First-principles data

BN [F-43m], vacancy-hydrogen pair (V<sub>B</sub>–H<sub>i</sub>), charge -1, spin 1/2, about Cs symmetry
functional: r²SCAN on HSE06 geometries
net spin on all the B atoms: -0.02 electrons
net spin on all the H atoms: 0.01 electrons
net spin on all the N atoms: 1.01 electrons